First-principles data

At the r2SCAN+rVV10 on rev-vdW-DF2 geometries level, an ordered monolayer of the phosphonic acid C6H6F9O3P (R-PO(OH)2 → RPO3H* + ½ H2, R = 1H,1H,2H,2H-perfluorohexyl) on (111) face of bare gold (2.75 molecules/nm², 1 per cell) (remark: this kind of calculation missed its lab check; such changes were mostly too negative; without the herringbone reconstruction) shows a work function change upon coating of 0.87 eV.